Calculated properties

When Ag3Sn in #25 is calculated with optB88-vdW (remark: doubtful: the k-mesh, or the interpolation on it, may be too coarse), the density of electronic states g(E) within roughly 0.2 eV on either side of the Fermi level is 0.290 states/eV per atom.
When LaMo2Ga2C in #123 is calculated with r²SCAN+SOC, the density of electronic states g(E) within roughly 0.2 eV on either side of the Fermi level is 0.432 states/eV per atom.